Computed values

r2SCAN run on BaNb8O14 in Pbam (remark: without LO-TO splitting) finished: highest phonon wavenumber at q = 0 (without LO–TO splitting) = 731 cm⁻¹
r2SCAN run on hexagonal Sc-Ni compound ScNi5 in P6/mmm (remark: without LO-TO splitting) finished: highest phonon wavenumber at q = 0 (without LO–TO splitting) = 370 cm⁻¹